When Al-site Zn adjacent to Al-site Ti in AlN (aluminum nitride) (charge +1, spin 1/2, about Cs symmetry, nucleus: N with 4 Al at 1.89 to 1.90 Å, 2.93 Å from the atom with the most spin, mean of 2 alike) is calculated with PBEsol on HSE06 geometries, the isotropic ¹⁴N hfcc is 1.54 MHz, the ¹⁴N dipolar HFCC A_dip (A∥ = A_iso + 2A_dip) is 2.52 MHz, the ¹⁴N quadrupole coupling constant e²qQ/h is 0.32 MHz and the site spin magnetisation (Voronoi-cell integration) is 0.048 electrons.